Simulation summary

In7P5S3 (space group R3m), (01-12) surface / r²SCAN+rVV10 / surface energy per unit area: 0.85 J m⁻²
Gd7Ni4Sb7 (space group R3) / r²SCAN / ΔH_f: -1.07 eV per atom